Simulation summary

Pd8 Te1, slab model of the (110) surface, thickness ~12 Å, Cu replacing the outermost Pd atoms
functional: HSE06
DOS near EF (about ±0.2 eV): 0.335 states/eV per atom

(11-20) Co1 Cu1 Ni2 surface in R-3m, rhombohedral, film 7.4 angstroms in thickness
functional: r2SCAN+rVV10
DOS near EF (about ±0.2 eV): 0.784 states/eV per atom
degree of spin polarisation around EF: -59.86 %
maximum spin magnetic moment on a single atom: 2.117 μB

(10-10) Al1 Co3 Hf2 surface in P6_3/mmc, hexagonal, film 13.0 angstroms in thickness
functional: AM05
DOS near EF (about ±0.2 eV): 0.952 states/eV per atom

Ru1 Ti3 Zn2, slab model of the (101) surface, around 9 Å thick, {310} surface in the parent cubic setting
functional: BEEF-vdW
DOS near EF (about ±0.2 eV): 0.905 states/eV per atom

(10-10) Ag5 Pt1 surface in P-62m, hexagonal, film 4.3 angstroms in thickness
functional: PBEsol
DOS near EF (about ±0.2 eV): 0.336 states/eV per atom

(10-10) Ge7 Nb10 surface in P-31m, trigonal, film 13.4 angstroms in thickness
functional: PBEsol
DOS near EF (about ±0.2 eV): 0.698 states/eV per atom

ThSe in Pm-3m, (110) surface, 20.4 Å film
functional: r²SCAN
DOS near EF (about ±0.2 eV): 0.796 states/eV per atom

(11-20) Ga1 Pt1 Sr1 surface in P-6m2, hexagonal, film 4.3 angstroms in thickness
functional: PBEsol
remark: doubtful
DOS near EF (about ±0.2 eV): 0.490 states/eV per atom

(0001) Pd2 Pt7 surface in P-31m, trigonal, film 6.8 angstroms in thickness
functional: r2SCAN+rVV10
DOS near EF (about ±0.2 eV): 2.231 states/eV per atom

NbW4S8Se2 in Cm, sheet, 1 layer
functional: rVV10
DOS near EF (about ±0.2 eV): 0.280 states/eV per atom

YScPt in P-62m
functional: rev-vdW-DF2
DOS near EF (about ±0.2 eV): 1.064 states/eV per atom

(110) Ge4 Nb1 W1 surface in C2/m, monoclinic, film 6.2 angstroms in thickness
functional: PBEsol
DOS near EF (about ±0.2 eV): 0.619 states/eV per atom

(001) Al1 La3 Mg1 surface in Cmcm, orthorhombic, film 8.2 angstroms in thickness
functional: PBEsol
DOS near EF (about ±0.2 eV): 1.145 states/eV per atom

CeTeCl in P4/nmm
functional: r²SCAN
DOS near EF (about ±0.2 eV): 1.792 states/eV per atom
degree of spin polarisation around EF: 100 %
maximum spin magnetic moment on a single atom: 1.006 μB

(11-20) Au1 Ba2 Si1 surface in R3m, rhombohedral, film 4.4 angstroms in thickness
functional: r²SCAN
remark: doubtful
DOS near EF (about ±0.2 eV): 0.631 states/eV per atom

(100) Ag2 Ru1 V1 surface in P4/nmm, tetragonal, film 8.8 angstroms in thickness
functional: PBEsol
DOS near EF (about ±0.2 eV): 0.495 states/eV per atom

Ag2 Au1 S2 in I4/mmm, tetragonal
functional: SCAN+rVV10
DOS near EF (about ±0.2 eV): 0.204 states/eV per atom

Co5 Pt4, slab model of the (110) surface, around 11 Å thick, {100} surface in the parent cubic setting, substitutional Fe on the outermost Co sites
functional: r²SCAN
DOS near EF (about ±0.2 eV): 0.756 states/eV per atom
degree of spin polarisation around EF: -61.20 %
maximum spin magnetic moment on a single atom: 3.264 μB

VW2Si6 in C222, (001) surface, 12.9 Å film
functional: r2SCAN+SOC
DOS near EF (about ±0.2 eV): 0.411 states/eV per atom

(001) Ba2 Ga2 Pd1 surface in C2/m, monoclinic, film 10.6 angstroms in thickness
functional: LDA
DOS near EF (about ±0.2 eV): 0.747 states/eV per atom

(110) Al3 Ga7 surface in C2/m, monoclinic, film 7.7 angstroms in thickness
functional: HSE06
DOS near EF (about ±0.2 eV): 0.293 states/eV per atom

HfTe4 in P4/mcc, (110) surface, 9.2 Å film
functional: PBEsol
DOS near EF (about ±0.2 eV): 0.095 states/eV per atom

(11-20) Ag1 Cu3 Ni2 Sn2 surface in R-3m, rhombohedral, film 6.4 angstroms in thickness
functional: LDA
remark: doubtful
DOS near EF (about ±0.2 eV): 0.445 states/eV per atom

(11-20) Ca1 Zn1 surface in R-3m, rhombohedral, film 8.7 angstroms in thickness
functional: HSEsol
DOS near EF (about ±0.2 eV): 0.728 states/eV per atom